{"compound": "orthorhombic Sn2Te3", "space_group": "#62", "method": "r2SCAN+rVV10", "splitting of the top two valence bands [eV]": 0.00}
{"compound": "Y2OTe2", "space_group": "Ibam", "method": "r2SCAN+rVV10", "mean atomic volume [Å3/atom]": 24.8}
{"compound": "monoclinic GdICl2", "space_group": "#12", "method": "r2SCAN+rVV10", "average net Bader charge per Gd atom [e]": 2.03, "average net Bader charge per I atom [e]": -0.61, "average net Bader charge per Cl atom [e]": -0.71}
{"compound": "tetragonal ordered SrZn2In1.5Al0.5", "space_group": "#115", "method": "DFT (r2SCAN)", "shortest Zn–In bond length [Å]": 2.66, "shortest Zn–Al bond length [Å]": 2.71, "shortest Sr–In bond length [Å]": 3.44}